DFT results

1. Na substitutional at the W site of freestanding single-layer 2H-WSe2: rev-vdW-DF2 (remark: not checked against measurements) neutral formation energy from bcc Na and bcc W 3.87 eV
2. gaseous phenol, C atom (bonded to O and 2 C), free molecule: r2SCAN ΔSCF on r2SCAN+rVV10 geometries C 1s binding energy (referenced to the vacuum level, calibrated to one measured line) 292.06 eV, ΔBE(C 1s) vs. gas-phase CH4 (reference C bonded to 4 H) 1.22 eV, C 1s binding-energy shift excluding final-state relaxation, relative to C coordinated to 4 H in gaseous CH4 2.44 eV, C 1s core-level shift minus its initial-state part, relative to C bonded to 4 H in gas-phase CH4 -1.22 eV
3. Bi at the Σ9 (221)[1-10] symmetric tilt grain boundary in fcc Al, one solute atom per 0.96 nm²: DFT-r2SCAN (remark: not checked against measurements) free-surface segregation energy, ΔE_seg^FS, relative to substitutional solute in bulk Al, for the lowest-energy site on either fracture surface (negative = segregation favored) -2.71 eV
4. bare Cu(111) surface, reaction HfCp(NMe2)3 → C11H22HfN3* + H* (by C-H scission; HfCp(NMe2)3 = (cyclopentadienyl)tris(dimethylamido)hafnium) at a full inhibitor layer of pyrrole (bound by pyrrole → C4H4N* + ½ H2; 4.0 per nm²), less one molecule per cell,, 1.48 nm² surface unit cell: r2SCAN+rVV10 (remark: not checked against measurements) E_TS relative to the separated reactants -0.43 eV, barrier height measured from the adsorbed state 0.74 eV, shift of the transition-state energy by the inhibitor, inhibited less uninhibited surface, each at its best site 0.21 eV
5. 4H-CSi (space group P63mc, No. 186), Si-site Co, 4H polytype, charge 0, spin 1/2, on the hexagonal site of Si, about Cs symmetry, nucleus: C with 4 Si at 1.87 to 1.89 Å, 4.76 Å from the atom with the most spin: r2SCAN on HSE06 geometries (remark: may be spin-contaminated) local spin population from Voronoi analysis 0.010 electrons
6. rutile (O2Ti), Ti-site Ag, spin state with total moment 1 μB for defect charge 0 and 0 μB for defect charge -1, metastable form of the defect at charge 0: HISS (remark: the spin is unsure; depends on the cell's size; the host also self-traps holes; such barriers missed their lab check, and real ones can be far lower) classical hole capture barrier at charge -1 from the configuration coordinate diagram 0.01 eV, Marcus barrier height for hole trapping at the defect with charge -1 0.01 eV
7. MgCp2 adsorbed on bare α-Al2O3(0001), undissociated, 0.73 molecules/nm²: rev-vdW-DF2//r2SCAN+rVV10 (remark: not checked against measurements; partly dissociated, with a bond stretched by over 18%) adsorption energy (negative if bound) -3.32 eV
8. a-InGaZnO (In:Ga:Zn = 4:2:3), O atom (of a hydroxyl; neighbours Zn at 2.02 Å (which has 4 O), In at 2.29 Å (6 O), Zn at 2.32 Å (5 O); H at 0.970 Å; 0.97 Å from the defect) at interstitial H (charge +1; as a hydroxyl; nearest metals Zn at 2.3 Å, Zn at 2.6 Å, Zn at 2.7 Å, In at 2.8 Å and In at 2.8 Å), 1 eV broadening, energies calibrated against the measured ZnO peak: r2SCAN with half a core hole (remark: not checked against measurements; a learned potential made the glass) cross section at the 1st of 3 maxima in the O K-edge NEXAFS spectrum 1.33 Mb, σ_abs at O K-edge peak 2 of 3 0.99 Mb, oxygen K-edge X-ray absorption cross section at peak 3 of 3 0.59 Mb
9. amorphous Ga-Zn mixed oxide with a molar Ga-to-Zn ratio of 1:1, O atom (bonded to 2 Ga and 1 Zn; 3.05 Å from the defect) at an O vacancy (charge +2; the missing O was bonded to 1 Ga and 3 Zn; nearest metals Ga at 2.1 Å, Zn at 2.2 Å, Zn at 2.2 Å, Zn at 2.2 Å and Ga at 3.0 Å): DFT-r2SCAN (remark: such values missed their lab check; a learned potential made the glass; includes a lasting rearrangement of the glass) NQCC C_Q for ¹⁷O 5.55 MHz, asymmetry η_Q of the quadrupole coupling tensor 0.32
10. ligand dissociation (Al(CH3CH(CH2)CH3)3Cl* → Al(CH3CH(CH2)CH3)2Cl* + CH3CH(CH2)CH3*) on the Al termination of Al3Ti(110): rev-vdW-DF2 (remark: this method missed its lab check; no saddle, as the path falls straight to the products) barrier along the proposed path, relative to the adsorbed reactant 0.32 eV
11. amorphous In-Zn oxide (In:Zn = 1:2), O atom (bonded to 1 In and 2 Zn; 2.89 Å from the defect) at interstitial H (charge -1; as H on metal; nearest metals Zn at 1.7 Å, Zn at 1.8 Å, In at 2.1 Å, Zn at 3.1 Å and Zn at 3.7 Å): DFT-r2SCAN (remark: such values missed their lab check; a learned potential made the glass; usually not the lowest form at this charge) NQCC C_Q for ¹⁷O 2.56 MHz, asymmetry η_Q of the quadrupole coupling tensor 0.64
12. Cr-doped layered hexagonal AlN (25% of cation sites, layers held flat), fully relaxed, single Al36Cr12N48 SQS: DFT-PBEsol (remark: not checked against measurements; an electronic state is unsure) a lattice parameter 3.342 angstrom, lattice constant c 4.113 angstrom
13. α-quartz O2Si (space group P3221, No. 154), complex of O-site S and an O vacancy defect, spin state with total moment 1 μB for defect charge +1 and 0 μB for defect charge 0, metastable form of the defect at charge 0: DD-r2SCAN + one-dimensional multiphonon theory with HSE06 coupling (remark: one charge is never the lowest (negative U); other routes probably dominate; such values missed their lab check badly, and real capture can be far faster) direct non-radiative multiphonon capture cross-section for electrons at 300 K, defect initially in charge state +1 1.2e-19 cm²
14. bare Mo(110) surface, reaction Mo(cht)(CO)3 → Mo(cht)(CO)2* + CO* (Mo(cht)(CO)3 = tricarbonyl(cycloheptatriene)molybdenum) at a full inhibitor layer of acetylacetone (enol) (bound by Hacac → C5H7O2* + ½ H2; 3.3 per nm²), less one molecule per cell,, surface cell area 1.54 nm², p = 10 Pa: transition-state theory on optB88-vdW//r2SCAN+rVV10 (remark: not checked against measurements; a higher saddle may lie on the way; no saddle was found; the products lie above the transition state; with estimated vibrations) lg(r_f / s⁻¹) per site, reverse reaction excluded, T = 250 °C 4.1
15. amorphous InGaZnO4 (cooled at 3 K/ps), Zn atom (neighbours O at 1.91, 2.06 and 2.18 Å; H at 1.66 Å; nearest metal Zn at 2.74 Å; 1.61 Å from the defect) at an O vacancy holding one H (charge +1; as H on metal; the missing O was bonded to 2 Ga and 2 Zn; nearest metals Zn at 1.6 Å, Zn at 2.2 Å, Ga at 2.3 Å, Ga at 2.6 Å and Ga at 3.5 Å): DFT-r2SCAN (remark: such values missed their lab check; a learned potential made the glass) ⁶⁷Zn C_Q -28.9 MHz, asymmetry η_Q of the quadrupole coupling tensor 0.68
16. gas-phase reaction CH3C(O)OH + SiH(OSiH3)3 → H2 + Si(OSiH3)3(OC(O)(CH3)), second reactant: a molecular model of a hydride; surface modeled: silica: transition-state theory with Eckart tunneling on PBE0-D3(BJ)//ωB97X-D3(BJ) (remark: not checked against measurements) common logarithm of the high-pressure limiting rate coefficient in cm³ molecule⁻¹ s⁻¹ at 100 °C -25.8, common logarithm of the high-pressure limiting rate coefficient in cm³ molecule⁻¹ s⁻¹ at 200 °C -23.6, common logarithm of the high-pressure limiting rate coefficient in cm³ molecule⁻¹ s⁻¹ at 300 °C -22.2, common logarithm of the high-pressure limiting rate coefficient in cm³ molecule⁻¹ s⁻¹ at 400 °C -21.1